When hcp tantalum is calculated with PW91 (remark: doubtful: it includes the strain energy of another functional's geometry), the total-energy difference E − E_P42/mnm is 269.4 meV atom⁻¹.
We ran DFT-PBE on wurtzite BeO [P63mc] and found that its total-energy difference E − E_P42/mnm is -11.60 meV atom⁻¹.